First-principles data

crystal & system & method & remark & lg(r$_{net}$ / s⁻¹) per site, competing pathways excluded, T = 150 °C & lg(r$_{net}$ / s⁻¹) per site, competing pathways excluded, T = 250 °C & lg(r$_{net}$ / s⁻¹) per site, competing pathways excluded, T = 350 °C \\
\hline
OH-terminated amorphous HfO$_{2}$ (6.7 OH nm⁻²) & reaction O-H* + Hf(NMe2)4 → O-Hf(NMe2)3* + HNMe2 (Hf(NMe2)4 = tetrakis(dimethylamido)hafnium) at a full inhibitor layer of isopropanol (bound by iPrOH + OH* → C3H7O* + H2O; 5.0 per nm²), 10 Pa gas pressure, 1.19 nm² cell & transition-state theory on rev-vdW-DF2//r²SCAN+rVV10 & not checked against measurements; from a constrained structure, not a true saddle; one patch of a glass that a learned potential made; the final products' energy is unknown; with estimated vibrations & -50.8 & -42.1 & -36.2 \\